First-principles data

* C16H14S2 (space group P-1, No. 2): r2SCAN+rVV10 average C Bader charge -0.04 e, average H Bader charge 0.04 e, average S Bader charge 0.01 e
* AuFrBr2Cl (space group I4/mmm, No. 139): r2SCAN+rVV10 average Fr Bader charge 0.88 e, average Au Bader charge 0.46 e, average Br Bader charge -0.39 e, average Cl Bader charge -0.55 e
* AlNb2Hf (space group P21/m, No. 11): r²SCAN average Hf Bader charge 1.04 e, average Nb Bader charge -0.02 e, average Al Bader charge -0.99 e
* Sr3TeO4I2 (space group Amm2): r²SCAN average Sr Bader charge 1.60 e, average Te Bader charge 2.25 e, average I Bader charge -0.80 e, average O Bader charge -1.36 e